Simulation summary

## ordered Hf<sub>0.5</sub>Zr<sub>0.5</sub>STe<sub>0.5</sub>Se<sub>0.5</sub>, sheet
GGA-PBE results
VBM depth below vacuum: 5.26 eV

## trigonal Ge<sub>2</sub>SbAlSe<sub>5</sub> (P3m1), sheet, 1 layer
rev-vdW-DF2 results
remark: doubtful
VBM depth below vacuum: 5.86 eV

## wurtzite AlP, (11-20) slab, 11.6 Å film
WC results
VBM depth below vacuum: 5.78 eV

## trigonal HgAs<sub>2</sub>O<sub>6</sub> (P-31m), (11-20) slab, 5.0 Å film
GGA-PBEsol results
VBM depth below vacuum: 7.14 eV